tetragonal La₂AgSi₂ (P4/mbm, no. 127), neutral interstitial boron (Bᵢ), 30-atom cell by DFT-LDA -> density of electronic states g(E) within roughly 0.4 eV on either side of the Fermi level 0.535 states/eV per atom